* VSe (No. 63): DFT (PBEsol) lattice constant a 3.786 Å, lattice constant b 5.969 Å, lattice constant c 5.947 Å, density 6.421 g/cm³, mean distance to the nearest neighbour 2.556 Å, shortest distance from V to its first shell of neighbours 2.556 Å
* MgY2HfO6 (R-3): HSE06 hybrid DFT volume 12.5 Å³ per atom
* Pb$_3$Sn$_2$ZnS$_6$ (No. 12): HSE06 hybrid DFT mean electron mass 0.18 electron masses
* GeAs$_2$Te$_4$ (No. 166), +2% [11-20] uniaxial strain: r²SCAN+rVV10 energy relative to the unstrained cell 2.630 meV/atom, uniaxial stress, positive in tension 1.499 GPa